Compound; Symmetry; Theory; Result; experiment
Ca₃LaAl₈; R3m; r2SCAN meta-GGA; ρ × λ (worst axis) 20.3 ×10⁻¹⁶ Ω m²; -
Sc₂HfSe₄; C2/m; r2SCAN meta-GGA; "interband part of Im ε(ω) at a photon energy of 0.5 eV 16; interband part of Im ε(ω) at a photon energy of 0.75 eV 23; interband part of Im ε(ω) at a photon energy of 1 eV 23; interband part of Im ε(ω) at a photon energy of 1.25 eV 15; interband part of Im ε(ω) at a photon energy of 1.5 eV 8.2; interband part of Im ε(ω) at a photon energy of 2 eV 3.6"; -
Fe3O2(BO3); P2/m; r2SCAN+U; "G 62.4 GPa; Young's modulus E 167 GPa; Poisson's ratio ν 0.34; ρ 4.75 g cm⁻³; bulk modulus 173 GPa; elastic anisotropy (universal index) 1.1"; Fe3O2(BO3) (paigeite, Pbam): density 4.7 g/cm³
MgTi11O20; Pm; HSE06 hybrid DFT; theoretical bandgap energy 1.25 eV; -